{"formula": "Sc₄InAl₃N₈", "sg": "R3m", "case": "Mg at the Sc position (site 2 of 4), 25% Mg substitution", "xc": "mTASK", "computed largest energy gap near the Fermi level [eV]": 2.187, "computed energy separation between the highest filled and lowest empty states [eV]": 0.000}